We ran PBEsol on CsBa2AsBr2 (space group P-6m2, no. 187) and found that its formation energy is -1.66 eV per atom.
We ran SevenNet-0 (machine-learned potential) on Fe3Co2Ni (space group P-3m1) (remark: without LO-TO splitting) and found that its highest zone-center phonon is 247 cm⁻¹.